Computed values

| compound | case | theory | remark | result |
|---|---|---|---|---|
| free-standing Hf₀.₅Zr₀.₅O₂ slab (parent phase: monoclinic P21/c, orientation: (011), cation layers: 8) | Hf and Zr occupying alternate planes, O adatoms in a peroxide configuration, 1 per side per 38 Å² surface cell | r²SCAN+rVV10 | not checked against measurements | mean metal–ligand bond distance ⟨d⟩ in metal layer 1 numbered from the termination with the higher vacuum level 2.078 angstrom; mean metal–ligand bond distance ⟨d⟩ in metal layer 2 numbered from the termination with the higher vacuum level 2.125 angstrom; mean metal–ligand bond distance ⟨d⟩ in metal layer 3 numbered from the termination with the higher vacuum level 2.136 angstrom; mean metal–ligand bond distance ⟨d⟩ in metal layer 4 numbered from the termination with the higher vacuum level 2.136 angstrom; mean metal–ligand bond distance ⟨d⟩ in metal layer 5 numbered from the termination with the higher vacuum level 2.136 angstrom; mean metal–ligand bond distance ⟨d⟩ in metal layer 6 numbered from the termination with the higher vacuum level 2.136 angstrom |
| a free-standing (101) film of 6 cation layers cut from tetragonal (P42/nmc) ZrO2 | indexed on a 3.6 × 3.6 × 5.2 Å cell, with 2 H2O taken up on each face per 45 Å² cell | r²SCAN+rVV10 | not checked against measurements | average bond distance in metal layer 1 counting inward from the surface (mean of top and bottom) 2.131 angstrom; average bond distance in metal layer 2 counting inward from the surface (mean of top and bottom) 2.145 angstrom; average bond distance in metal layer 3 counting inward from the surface (mean of top and bottom) 2.151 angstrom |